Crystal & Symmetry & Functional & Remark & Result \\
\hline
CuRu2Co & No. 123 & optB86b-vdW & - & electronic DOS in a window of about ±0.4 eV centered on the Fermi energy 1.311 states/eV per atom; spin polarisation of the electronic states near the Fermi level -8.62 %; largest on-site spin moment 0.666 Bohr magnetons \\
Hf2FePd9 & P-3m1 & PBEsol+SOC & not the ground state & electronic DOS in a window of about ±0.4 eV centered on the Fermi energy 0.546 states/eV per atom; largest on-site spin moment 3.398 Bohr magnetons; maximum absolute local orbital moment 0.081 Bohr magnetons \\
SnTiHf2Se8 & No. 12 & LDA & - & electronic DOS in a window of about ±0.4 eV centered on the Fermi energy 0.255 states/eV per atom \\
Hf3Ba3Sb2P4 & No. 2 & WC & - & electronic DOS in a window of about ±0.4 eV centered on the Fermi energy 0.291 states/eV per atom \\